compound, symmetry, system, theory, average electron effective mass [mₑ]
Ta3N5, Imm2, -3% biaxial strain in the (001) plane, GLLB-SC, 1.11
In₆P₅As, P3m1, -, r²SCAN, 0.07
InAlS₃, Cm, -1% axial strain in the [010] direction, TASK, 0.43
Sn3CdO4, C2/m, -, GLLB-SC, 0.78